Computed values

NbMn in R-3m was studied in r2SCAN meta-GGA, where its density of states within about 0.2 eV of the Fermi level equals 0.856 states/eV per atom and its mean Fermi velocity equals 4.958 10⁵ m/s.

Within GFN1-xTB (tight binding), InGa2BP4 in P3m1 (P3m1 atomic arrangement with 30% mixed pairs) is found to have an energy relative to the P3m1 order with 20% unlike pairs of -17.85 meV/atom.

When Si2N2O (Cmc21) is measured, the formation enthalpy is -925 kJ/mol (sinoite, 298.15 K). Si2N2O in Cmc21 was studied in r2SCAN meta-GGA, where its formation energy equals -1.83 eV per atom.

Measurements on InN (P63mc) find a Vickers hardness of 11.2 GPa. Within GFN1-xTB (tight binding), cubic indium nitride is found to have a shear modulus (Hill average) of 30.69 GPa, a Young's modulus (Hill average) of 81.34 GPa, an energy relative to the wurtzite structure of -9.39 meV/atom, a Poisson's ratio (Hill average) of 0.325, a Vickers hardness (empirical estimate) of 4.634 GPa and a longitudinal speed of sound in a polycrystal of 4.392 km/s.

Within DFT (PBE), IrAuAg2 in Pmm2 is found to have a theoretical band gap of 0.00 eV.

TaNbMo2Co12 in P-6m2 was studied in DFT (PBE), where its magnetic moment equals 0.25 μB per atom.

Within PET-OMat-S (machine-learned potential), GaAlNP in P3m1 ([0001] axis strained uniaxially by +3%) is found to have a volume of 15.7 Å³ per atom.

Li2HfWO6 in R3 (+4.5% [0001]/[1-100] shear strain) was studied in SevenNet-0 (machine-learned potential), where its energy relative to the unstrained cell equals 5.819 meV/atom and its shear stress equals 3.659 GPa.

C15 lanthanum dialuminide (at p = 4.5 GPa) was studied in PET-OMAD-S (machine-learned potential), where its volume equals 20.2 Å³ per atom.

SrFe2Ge2O7 in Cmcm was studied in r2SCAN meta-GGA, where its largest spin moment on one atom equals 3.580 μB.

When MnN (θ, tetragonally distorted rocksalt, I4/mmm) is measured, the ordered moment is 3.3 μB (for Mn, 298 K, neutron powder diffraction). manganese mononitride in Fm-3m was studied in AM05, where its density of states within about 0.2 eV of the Fermi level equals 0.609 states/eV per atom, its mean Fermi velocity equals 5.049 10⁵ m/s, its spin polarisation near the Fermi level equals -15.23 %, its largest spin moment on one atom equals 2.545 μB and its energy relative to the zinc blende structure equals 112.5 meV/atom.

Measurements on TiN (cubic, Fm-3m) find a density of 5.4 g/cm³ (293 K). titanium nitride in P63/mmc was studied in DFT-LDA, where its density equals 5.471 g/cm³, its mean distance to the nearest neighbour equals 2.104 Å, its lattice constant a equals 2.883 Å, its lattice constant c equals 10.44 Å and its mean distance from the Ti site to its 6 nearest neighbours equals 2.115 Å.